Computed values

PBEsol ΔSCF on r²SCAN geometries gives Na on Sn's site next to a vacancy of O in alpha-SnO (P4/nmm) (charge +1, atom: Na with 3 O at 2.27 to 2.31 Å, part of the defect) (remark: such values missed their lab check, which had only other elements) a Na 1s core-level shift with respect to Na_Sn in the -1 charge state of 0.73 eV.